Ni2InGe (P2_1/m) by r2SCAN+rVV10 -> formation energy -0.2 eV/atom